formula; system; theory; remark; standard Gibbs energy change at 25 °C [kJ/mol]
aqueous conversion of [TiO(C2H6O7P2)(H2O)3] (distorted octahedral, singlet, ligand bound by 2 phosphoryl O, protonated at alcohol O and phosphoryl O ×2) to [Ti(C2H6O7P2)(OH)2(H2O)] (octahedral, singlet, ligand bound by 1 alcohol OH and 2 phosphoryl O, protonated at coordinated alcohol O and phosphoryl O ×2); "balanced by liquid water; ligand, in any protonation state: 1-hydroxyethane-1,1-diphosphonate"; r²SCAN-D4/SMD//B3LYP-D4 with no outer waters; not checked against measurements; 0.6
aqueous conversion of [Y(NO3)(H2O)7]²⁺ (capped square antiprismatic, singlet, ligand bound by 2 O) to [Y(NO3)(H2O)6]²⁺ (square antiprismatic, singlet, ligand bound by 2 O); "balanced by liquid water; ligand, in any protonation state: nitrate"; LC-ωPBE-D3(BJ)/SMD//B3LYP-D4 with no outer waters; not checked against measurements; -7.4
the aqueous conversion of [Bi(C2H5NO2)(OH)(H2O)3]²⁺ (distorted pentagonal pyramidal, singlet, ligand bound by 2 carboxyl O, protonated at amine N) to [Bi(C2H4NO2)(H2O)5]²⁺ (pentagonal bipyramidal, singlet, ligand bound by 1 amine N and 1 carboxyl O); "balanced by liquid water; ligand, in any protonation state: glycinate"; ωB97M-V/SMD//B3LYP-D4 with no outer waters; not checked against measurements; 10.5
the aqueous conversion of [Ca(HO2)(H2O)6]⁺ (distorted dodecahedral, singlet, ligand bound by 1 O and 1 OH, protonated at coordinated O) to [Ca(HO2)(H2O)5]⁺ (pentagonal bipyramidal, singlet, ligand bound by 1 O and 1 OH, protonated at coordinated O); "balanced by liquid water; ligand, in any protonation state: peroxide"; LC-ωPBE-D3(BJ)/SMD//B3LYP-D4 with no outer waters; not checked against measurements; -10.8